We ran r²SCAN, with independent particles on AlNd₅Se₄ in I4/m and found that its film k at 365 nm is 1.24 and its refractive index n of the film at 365 nm is 1.85. We ran r²SCAN+rVV10 on the (101̄0) NiAs-type ScTe surface and found that its E_surf is 0.8 J/m². We ran PBEsol on Sc₄S₃ in Cmmm and found that its intrinsic (phonon-limited) resistivity along the easy transport direction at 300 K is 29.16 uOhm cm, its resistivity anisotropy ρ_max/ρ_min is 2.36, its electron-phonon resistivity at 77 K in the Ziman approximation is 4.52 uOhm cm, its phonon-limited TCR at 300 K is 0.387 % per K, its τ_Drude(300 K) is 14.5 fs and its unscreened plasma energy ħω_p calculated with the PBEsol functional is 2.92 eV. We ran r2SCAN on Al₈CoHf₂ in P4/mmm and found that its ρ_calc is 5.92 g/cc, its formation energy with respect to competing phases is 6 meV atom⁻¹, its crystal binding energy relative to isolated atoms is 4.63 eV atom⁻¹ and its DOS(EF) is 0.29 per eV per atom. When TiP-type HfAs is calculated with the Boltzmann equation for a metal (on r²SCAN's electron-phonon coupling, with PBEsol's spin-orbit correction), the electronic mean free path ℓ at T = 300 K from r²SCAN, with any spin–orbit coupling correction included is 7.6 nm, the ρph(300 K) from r2SCAN with any SOC correction is 46.97 uOhm cm, the r2SCAN square-wire resistivity ρ (w = 8 nm, T = 300 K, any SOC correction included) is 65.0 uOhm cm, the Drude relaxation time at 300 K (r2SCAN, with any spin-orbit correction) is 14.9 fs, the maximum-to-minimum directional resistivity ratio from r2SCAN with any spin-orbit coupling correction is 1.84 and the minimum over directions of the phonon-limited resistivity ρ at 300 K (r2SCAN, with SOC correction if any) is 39.84 uOhm cm. When Cu2TiSe3 in C2/m (temperature: 600, bands: hse06, doping: 19) is calculated with Boltzmann transport at a constant relaxation time (r²SCAN's bands fitted to HSE06's, with spin-orbit coupling), the CRTA Seebeck coefficient α at nh = 10¹⁹ cm⁻³ and T = 600 K is 408 uV/K, the hole conductivity effective mass at 600 K and a carrier concentration of 10¹⁹ cm⁻³ is 0.73 m₀, the Nv*K* (p-type, 10¹⁹ cm⁻³, 600 K) is 2.1, the maximum p-type power factor at 600 K (τ = 10 fs) is 26.3 μW/(cm K²), the doping-optimized p-type power factor along the most favorable axis at 600 K for a 10 fs scattering time is 32.6 μW/(cm K²) and the best-to-worst-axis S²σ ratio at 600 K, at the hole concentration that maximizes the best-axis S²σ is 2.1. We ran r2SCAN on Co₂₁B₆Sb₂ in Fm3̄m and found that its ρ_calc is 8.87 g/cc, its formation energy with respect to competing phases is 53 meV atom⁻¹, its crystal binding energy relative to isolated atoms is 4.96 eV atom⁻¹ and its DOS(EF) is 0.88 per eV per atom. We ran strained cells' levels (r²SCAN, without spin-orbit coupling) on TaSr₃As₃O in Pnma and found that its deformation potential constant for holes is 2.3 eV. We ran HSE06 on Ti₂SrO₅ in C2 and found that its theoretical smallest valence-to-conduction band separation at the same k-point is 4.18 eV and its theoretical band gap in the presence of spin-orbit coupling is 3.55 eV. When V₂PdO₆ in C2/c is calculated with r²SCAN+U, the ΔHf is -1.9 eV atom⁻¹. When CrB-type VB in Cmcm is calculated with anisotropic Eliashberg theory in r²SCAN, the r2SCAN superconducting critical temperature from the anisotropic Eliashberg equations with any spin–orbit coupling (SOC) correction applied is 0.0 K. We ran HSEsol on wurtzite GaSb in P63mc and found that its magnetization M is 0.0 μB/atom. When BeMgS₂ in I4̄2d is calculated with HSE06, the ΔHf is -1.3 eV atom⁻¹. We ran a learned potential, harmonic, on a structure that the potential relaxed and DFT didn't on SnCdAg₂Te₄ in I4̄2m and found that its wavenumber of the lowest-lying q = 0 optical phonon computed with an ML potential (negative for an unstable mode) is 24 cm⁻¹, its highest zone-centre mode wavenumber from an ML force field neglecting LO/TO splitting is 193 cm⁻¹, its lowest cell-doubling zone-boundary phonon frequency (MLIP, imaginary modes shown as negative) is 16 cm⁻¹, its MLIP minimum phonon frequency ω_min (negative if imaginary, otherwise 0) is 0 cm⁻¹, its MLIP maximum phonon frequency is 200 cm⁻¹ and its average phonon frequency from a machine-learning interatomic potential is 104 cm⁻¹. When the (411) In₅Zr₄ surface in I4/mmm is calculated with r2SCAN, the vacuum work function is 4.1 eV. When Bi₂MnY₆ in P6̄2m is calculated with r²SCAN+DMFT at 600 K with a fixed double counting, the T_vis of a 10 nm metal film from DMFT is 39 %, the energy gap of the paramagnetic phase in the DMFT optical-response calculation is 0.0 eV, the ratio of DMFT to DFT optical spectral weight up to 0.5 eV is 106 %, the α_DMFT(λ = 5000 nm) is 16.2 per μm, the DMFT reflectance at 5000 nm is 73 % and the solar-weighted absorptance of a smooth, flat surface from dynamical mean-field theory is 52.1 %.